CHCCHCHC* dissociation into CHCCH* and CHC* on Cu(111)
functional: r²SCAN+rVV10//rev-vdW-DF2
remark: the same calculation in rev-vdW-DF2 missed its lab check
forward barrier Ea,fwd, referenced to the adsorbed reactant: 1.64 eV

Al(CH3)I2* fragmentation step giving AlI2* + CH3* on a θ-CuAl2(001) slab terminated by Al
functional: rev-vdW-DF2
remark: this method missed its lab check
forward barrier Ea,fwd, referenced to the adsorbed reactant: 0.70 eV
saddle-point energy with respect to the gaseous reactant: -1.24 eV